Simulation summary

compound	system	method	remark	average bond length for the stretching mode [Å]	longitudinal interatomic force constant (Cartesian IFC) of the bond [eV/Å²]	relative contribution of the named vibration to the band [%]
low-cristobalite SiO$_2$(101) (single-silanol coverage: 4.9 nm⁻²)	band of the Si-O stretch of OH bonded to Si (mixed with the bend of CH bonded to two C and Hf; the lower in wavenumber of 2 such; 2 modes per cell) at the reacting site after the step O-H* + HfCp(NMe2)3 → O-Hf(C5H5)(NMe2)2* + HNMe2, cell area 1.6 nm²	r²SCAN+rVV10	the product may have lower forms	1.630	25.9	53